{"formula": "body-centered cubic Li", "xc": "PBEsol", "B0 [GPa]": 13, "lab value": "bulk modulus 12 GPa (298 K)"}
{"formula": "Cr4MnB2As", "sg": "#140", "xc": "PBE", "atomic volume [Å³ per atom]": 10.4}
{"formula": "BaSrTi2O6", "sg": "#6", "case": "at 6 GPa", "xc": "PBEsol", "theoretical density [g cm⁻³]": 5.848, "volume change [%]": -3.655}
{"formula": "TaMoCo4Ni2", "sg": "#38", "case": "+0.8% biaxial strain in the (010) plane", "xc": "LDA", "unit cell dimension a [angstrom]": 4.082, "length of lattice vector b [angstrom]": 5.061, "c-axis lattice parameter [angstrom]": 8.701, "theoretical density [g cm⁻³]": 11.64, "mean nearest-neighbour distance [angstrom]": 2.440, "minimum first-shell coordination distance d_min of Ni [angstrom]": 2.410}
{"formula": "Hg2AsCl", "sg": "#156", "xc": "MACE-MPA-0 (machine-learned potential)", "ΔEf [eV per atom]": -0.20}
{"formula": "SnZn2Te3", "sg": "#139", "xc": "PET-MAD-S 1.6 (machine-learned potential)", "atomic volume [Å³ per atom]": 26.4}
{"formula": "Ti2NbN3", "sg": "#164", "case": "-1.2% biaxial strain in the (0001) plane", "xc": "PBE", "unit cell dimension a [angstrom]": 2.998, "c-axis lattice parameter [angstrom]": 7.614, "theoretical density [g cm⁻³]": 6.461, "mean nearest-neighbour distance [angstrom]": 2.129, "minimum first-shell coordination distance d_min of N [angstrom]": 2.111, "longest center-to-vertex distance in the N coordination polyhedron [angstrom]": 2.206}
{"formula": "Ni3C", "sg": "#62", "xc": "LDA (VWN)", "electronic density of states near the Fermi level (within about 0.4 eV) [states/eV per atom]": 0.682}
{"formula": "ZrHf7Si8", "sg": "#47", "case": "at 16 GPa", "xc": "LDA", "electronic density of states near the Fermi level (within about 0.4 eV) [states/eV per atom]": 0.415}
{"formula": "MgGeNP", "sg": "#156", "xc": "PBE+SOC", "orientationally averaged effective hole mass (harmonic average) [m₀]": 0.400}
{"formula": "Se", "sg": "P3121", "xc": "HSE06+D3(BJ)", "calculated E_gap [eV]": 1.09, "lab value": "band gap 1.8 eV (0 K)"}
{"formula": "AlBAs2", "case": "sheet", "xc": "PBEsol", "calculated E_gap [eV]": 1.44}